Computed values

r2SCAN run on In₄GeSb₂Te (space group I-42m, tetragonal) finished: modulus of elasticity in shear = 21 GPa, Young's modulus E = 55 GPa
r2SCAN run on SrMg2Sb2 (space group P-3m1), (10-11) surface finished: ionization potential (IP) = 4.01 eV
r2SCAN run on Li₂Co₅GeB₂ (space group P4/mbm, tetragonal) (remark: the magnetic order is undecided) finished: largest atomic magnetic moment = 1.07 Bohr magnetons, magnetisation μ0M = 0.07 T, magnitude of the spin polarisation of the Fermi-level density of states = 17 %
G₀W₀@HSE06 run on Rb2Ge2Se5 (space group C2/c) finished: lowest direct QP gap from one-shot GW starting from HSE06 = 3.47 eV, G0W0 offset of the lowest direct gap above the band gap (HSE06 starting point) = 0.02 eV